First-principles data

* K3Cu3As2 (R-3m, rhombohedral): PBEsol enthalpy of formation -0.3 eV per atom